Simulation summary

Compound	Space group	System	Method	Remark	Result
aqueous half-reaction [Co(NH3)6]³⁺ + e⁻ ⇌ [Co(NH3)6]²⁺	-	-	ωB97M-V/SMD//B3LYP-D4 with 12 explicit outer waters	the method's mean absolute error on like measurements is 0.19 V; a structure keeps a stray imaginary mode	standard electrode potential vs SHE 0.20 V
a-HfO₂ slab with 6.7 surface OH per nm²	-	H2O adsorbed on a full inhibitor layer of hexafluoroacetylacetone (enol) (bound by Hhfac + OH* → C5HO2F6* + H2O; 2.5 per nm²), 1.19 nm² supercell	optB88-vdW//r2SCAN+rVV10	r2SCAN+rVV10 missed its lab check on layers' densities and losses; one patch of a glass that a learned potential made	energy of molecular adsorption, with negative values meaning bound -0.77 eV
isolated neutral Cr–Y diatomic system	-	lowest electronic state found, unrestricted calculation	scalar-relativistic Hartree-Fock	unlike r2SCAN's	twice the total spin projection (2S_z) at 1.3 Å 3; twice the total spin projection (2S_z) at 1.4 Å 3; twice the total spin projection (2S_z) at 1.5 Å 3; twice the total spin projection (2S_z) at 2.2 Å 5
ZnGaInO₄	No. 10	O vacancy neighboring a Li dopant on a Zn site (V_O–Li_Zn), ordered cation arrangement, O site bonded to 3 In and 1 Zn at 2.12 Å on average, net magnetization 1 μB (q = 0), 0 μB (q = -1)	r²SCAN	one charge is never the lowest (negative U); one charge would lose its carrier to a band; such values missed their lab check	spectral width of the emission at T = 0 K (h⁺ capture, initial q = -1) 0.42 eV
amorphous-phase SnO₂	-	reaction Sn-O + HF → Sn-F + H-O of one molecule with one Sn-O bond, in the product state for one representative 2.02 Å Sn–O bond, attacked Sn initially coordinated by 6 O, leaving O by 3 Sn at 123° and 139° to that bond	r2SCAN+rVV10	a learned potential made the glass; other bonds change too; the molecule splits at another bond first; the attacked bond doesn't fully break	interatomic distance from the attacked Sn center to the leaving-group O 2.08 Å; Sn–F distance (attacked atom to the molecule's F) 2.35 Å; F(molecule)–H(transferred) distance 3.62 Å; d(O_leaving–H_transferred) 1.00 Å
transition state of the gas-phase protolysis MoOCl4 + HN(CH3)2 → MoO(N(CH3)2)Cl3 + HCl	-	reaction path with 2S+1 = 1	ωB97X-D3(BJ)	-	length of the breaking Mo–Cl bond 2.90 Å; Mo-Cl Mayer bond order (breaking bond) 0.41; length of the breaking H–N bond 1.43 Å; H-N Mayer bond order (breaking bond) 0.23; Mo···N separation in the nascent bond 2.05 Å; Mayer bond order of the forming Mo-N bond 0.80
α-quartz SiO2	P3221	Sc on Si's site, charge 0, spin 1/2, about C1 symmetry, nucleus: Si with 4 O at 1.59 to 1.67 Å, 1.67 Å from the atom with the most spin	DD-PBE0 on HSE06 geometries	HSE06, which gave the structure, may spread the hole too far	site spin magnetisation (Voronoi-cell integration) -0.009 electrons
reaction Me-amd* → CH3NC(CH3)NCH2* + H* on Co/Si-terminated CoSi(100)	-	Me-amd: N,N'-dimethylacetamidinate	harmonic transition-state theory on rev-vdW-DF2	this method missed its lab check on barriers	log10 of the forward rate constant in s⁻¹ at 200 °C 6.4; log10 of the forward rate constant in s⁻¹ at 300 °C 7.5; log10 of the forward rate constant in s⁻¹ at 400 °C 8.3; log10(k_rev/s⁻¹) at 300 °C, per site at unit coverages 10.0
TiCl₄ on the AlN(0001) surface with 3/4 ML NH₂ and 1/4 ML NH₃ on the top Al atoms	-	adsorbed as the whole molecule, 1.00 per square nanometre	rev-vdW-DF2//r2SCAN+rVV10	not checked against measurements; the slab has an unscreened polarization field	electronic adsorption energy ΔE_ads, exothermic negative -0.39 eV
a-Al₂O₃ slab with 7.2 surface OH per nm²	-	reaction PhPO3H2 → PC6H6O3* + H* (PhPO3H2 = phenylphosphonic acid), 1.11 nm² supercell	r2SCAN+rVV10	not checked against measurements; one patch of a glass that a learned potential made; the slab has a lower form	reaction energy to the adsorbed products, relative to the separated reactants -2.56 eV
Ga₉Pt₂Y₃	No. 71	r2SCAN-optimized geometry with lattice parameters a < b < c	r2SCAN with spin–orbit coupling + Boltzmann transport with a constant mean free path	not checked against measurements	transverse ordinary magnetoresistance Δρ/ρ_0 (three-axis mean, B × mean free path = 100 T·nm) 1.8 %; transverse ordinary magnetoresistance Δρ/ρ_0 (three-axis mean, B × mean free path = 1000 T·nm) 50 %; orbital Δρ_∥/ρ_0 averaged over three axes at Bℓ = 100 T·nm 0.77 %; orbital Δρ_∥/ρ_0 averaged over three axes at Bℓ = 1000 T·nm 16 %
a-GaZnO (Ga:Zn = 5:1)	-	O vacancy (charge +1; the missing O was bonded to 1 Ga and 2 Zn; nearest metals Ga at 1.9 Å, Zn at 2.3 Å, Zn at 2.5 Å, Ga at 3.3 Å and Ga at 3.5 Å)	LAK on r2SCAN geometries	not checked against measurements; a learned potential made the glass; this form is never the stable one in HSE06	rms width of the whole ESR spectrum from In, Ga and H hyperfine coupling 99.7 mT; square root of the second central moment of the full EPR spectrum due to In, Ga and H hyperfine interactions without the nucleus contributing most 3.7 mT; spin participation ratio (as a fraction of a cell of about 170 atoms) 0.028
isolated neutral F–Sr diatomic system	-	positive sign corresponds to δ+ on Sr, lowest electronic state obtained	scalar-relativistic r2SCAN	-	electric dipole moment at an internuclear distance of 0.15 Å 0.75 D; electric dipole moment at an internuclear distance of 0.2 Å 0.65 D; electric dipole moment at an internuclear distance of 0.25 Å -0.13 D; electric dipole moment at an internuclear distance of 0.3 Å 0.19 D; electric dipole moment at an internuclear distance of 0.35 Å 2.42 D; electric dipole moment at an internuclear distance of 0.4 Å 2.80 D
CH₃C(CH₃)OH* → CH₃C(CH₃)O* + H* on Rh(111)	-	-	harmonic transition-state theory on optB88-vdW//rev-vdW-DF2	the same calculation in rev-vdW-DF2 missed its lab check on barriers	log10 of the forward rate constant in s⁻¹ at 200 °C 7.2; log10 of the forward rate constant in s⁻¹ at 300 °C 8.2; log10 of the forward rate constant in s⁻¹ at 400 °C 9.0; log10(k_rev/s⁻¹) at 300 °C, per site at unit coverages 5.0
rutile TiO₂ supercell (8 formula units) with 1 Al substituting for Ti and 1 F for O	-	lowest-energy arrangement considered, +2% biaxial epitaxial strain, (001) film, space group Cm, No. 8	r2SCAN+rVV10	not checked against measurements	total-energy difference (strained minus stress-free cell) 25.3 meV per formula unit; average in-plane stress (tensile positive) 6.2 GPa
Au(111) with 7.7 F/nm² on the terrace	-	etch step *AuF + *F → AuF2(g) (the Au is an adatom, and takes F from the terrace), 1.16 nm² surface cell	rev-vdW-DF2//r2SCAN+rVV10	not checked against measurements	transition-state energy relative to the adsorbed products 1.10 eV
isolated neutral Be–Pd diatomic system	-	positive sign corresponds to δ+ on Pd, lowest electronic state obtained	scalar-relativistic r2SCAN	-	electric dipole moment at an internuclear distance of 0.9 Å -1.80 D; electric dipole moment at an internuclear distance of 1 Å -0.12 D; electric dipole moment at an internuclear distance of 1.1 Å 0.58 D; electric dipole moment at an internuclear distance of 1.2 Å 0.88 D; electric dipole moment at an internuclear distance of 1.3 Å 0.99 D; electric dipole moment at an internuclear distance of 1.4 Å 0.98 D
a 6-layer stack of BN in Ab Bc Ab Bc Ab Bc stacking	-	sites lettered from the bottom, anions in capitals	rev-vdW-DF2	not checked against measurements	VBM energy with the top-side vacuum level set to zero -5.904 eV; CBM vs. vacuum (top surface) -1.615 eV
Ga₂O₃ with an amorphous structure	-	O atom (neighbours Ga at 1.79 Å (which has 4 O), Ga at 1.86 Å (3 O), Ga at 1.89 Å (4 O); 2.98 Å from the defect) at an O vacancy (charge +1; the missing O was bonded to 3 Ga; nearest metals Ga at 1.8 Å, Ga at 2.1 Å, Ga at 3.0 Å, Ga at 3.2 Å and Ga at 3.3 Å)	HSE06 on r2SCAN geometries	a learned potential made the glass; this form is never the stable one in HSE06	atomic s spin population ρ_s in the PAW sphere 0.005 electrons; atomic p spin population (PAW sphere) 0.036 electrons
adsorbate-free Mo(110)	-	C atom (bonded to H and 2 C, and to Mo of the surface; one of 2 alike) of intact adsorbed RuCp2, at a coverage of 0.89/nm²	r2SCAN ΔSCF on r2SCAN+rVV10 geometries	not checked against measurements; partly dissociated, with a bond stretched by over 18%	C 1s core-electron binding energy shift (ΔCEBE) from C attached to H, 2 C and Ru in an isolated RuCp2 molecule after adding the work function of the surface without adsorbate -1.61 eV; initial-state part of the C 1s shift (relative to C bonded to H, 2 C and Ru in gaseous RuCp2, after adding the adsorbate-free surface's work function) 0.92 eV; final-state (screening) part of the C 1s shift (relative to C bonded to H, 2 C and Ru in gaseous RuCp2, after adding the adsorbate-free surface's work function) -2.53 eV
gas-phase addition reaction of MoOCl₄ with SiH₂Cl₂ giving Mo(SiH₂ClO)Cl₅	-	-	ωB97X-D3(BJ)	-	S(products) − S(reactants) at 298 K and 1 bar -157.6 J/(mol K); change in zero-point energy on reaction 3.4 kJ/mol
clean GaAs(110) surface after uptake of 11.8 Cl atoms/nm²	-	1.35 nm² surface cell	rev-vdW-DF2//r2SCAN+rVV10	a rebuilt layer, which a real surface needn't reach; r2SCAN+rVV10 missed its lab check on level shifts	change in the vacuum level from the unmodified surface, with potentials aligned deep in the slab 1.28 eV
amorphous Al2SiO5	-	reaction Al-O + HF → Al-F + H-O of one molecule with one Al-O bond, at one 1.75 Å bond picked as typical, with the attacked Al bonded to 4 O, and the leaving O to 3 Al at angles of 93° and 146° to the bond	transition-state theory on r2SCAN+rVV10	not checked against measurements; a learned potential made the glass; other bonds change too; may be several orders of magnitude too high; the search is unsure in glasses with a metal; rough, as the saddle's unstable mode wasn't resolved; a higher saddle may lie on the way; no tunnelling or back reaction	log10 of the first-order rate constant in s⁻¹ at 25 °C for a molecule adjacent to the bond -10.1; base-10 logarithm of the per-bond reaction rate in s⁻¹ under equilibrium with the gas phase (p = 1 bar, T = 25 °C) -10.1
HF-modified GaN(0001) (3.8 HF adsorbed per nm², top Ga initially 75% OH-capped and 25% H₂O-capped)	-	1.05 nm² surface cell	r2SCAN+rVV10	a rebuilt layer, which a real surface needn't reach; from a provisional projection; the polar slab has an unscreened field; the starting surface has a lower form	H-N ICOHP (avg.), added H attached to 1 N -9.24 eV; mean ICOBI per H–N bond, added H with 1 N neighbors 0.82
paired Sc_Al and O_N substituents at the 180° DW on (10-10) in wz-AlN	-	inversion boundary IDB* with zigzag structure, defect charge state +1, located at (0.333, 0.667, 0) and (-0.333, 0.333, 0) of the paraelectric parent cell, periodic wall area 93 Å² per defect, wall moved without bending	HSE06 on r2SCAN+rVV10 geometries	not checked against measurements	domain-wall motion barrier without the defect, for the same wall area 3.071 eV
SrTiO3	Pm-3m	cubic perovskite structure, in tension along [100], other stresses relaxed	r²SCAN	in r2SCAN the structure is unstable, or nearly so, even before it's strained; on a k-mesh that may miss the band edges	computed band gap at 12.5% tensile strain 1.88 eV; computed band gap at 15% tensile strain 1.82 eV; computed band gap at 17.5% tensile strain 1.76 eV; computed band gap at 20% tensile strain 1.72 eV; computed band gap at 22.5% tensile strain 1.67 eV; computed band gap at 25% tensile strain 1.63 eV
isolated neutral Rb–Sr diatomic system	-	lowest-lying state found, central collision (b = 0), energy in the centre-of-mass frame	scalar-relativistic LDA	not checked against measurements	distance of closest approach at 1 eV 2.943 Å; distance of closest approach at 3 eV 2.359 Å; distance of closest approach at 10 eV 1.900 Å; distance of closest approach at 30 eV 1.547 Å; distance of closest approach at 100 eV 1.191 Å; distance of closest approach at 300 eV 0.895 Å
gas-phase dissociative electron attachment e⁻ + FeMe → Fe⁻ + CH3	-	-	PBE0-D3(BJ)//ωB97X-D3(BJ)	not checked against measurements	thermodynamic energy threshold E_thr at 0 K 1.70 eV
wurtzite GaN with Zn on 8.33% of the cation sites and Zr on 8.33% of the cation sites	-	(0001) film at 0% biaxial strain, one quasi-random Ga40Zn4Zr4N48 cell	PBEsol	not checked against measurements	longitudinal acoustic velocity along c (open circuit) 7.37 km/s
the gas-phase protolysis MoOCl4 + CH3CH(CH3)OH → MoO(CH3CH(CH3)O)Cl3 + HCl	-	-	ωB97X-D3(BJ)	-	reacting Mo-Cl bond length in reactant 1 2.27 Å; Mo–Cl Mayer bond order in the first reactant (reacting bond) 1.09; q(Mo) (Hirshfeld, reactant 1) 0.82 e; H–O bond length (reacting bond, second reactant) 0.96 Å; BO_Mayer(H–O) of the reacting bond in reactant 2 0.98
shorted ferroelectric capacitor of (001)-oriented ZrO₂ (space group Pca2_1) with SrO-terminated SrVO₃(001) electrodes	-	8 cation planes thick, cubic perovskite SrVO3 strained to fit the film, abrupt single-domain model, polarization counted from cubic fluorite	r2SCAN+rVV10	not checked against measurements	mean bulk cation–anion polar displacement along the out-of-plane direction 0.29 Å
added Au atom in a-Ta₇₅Si₂₅	-	relaxed from the largest voids, site-averaged	r²SCAN	not checked against measurements; a learned potential made the glass	E_sol (ref. bulk Au) 1.54 eV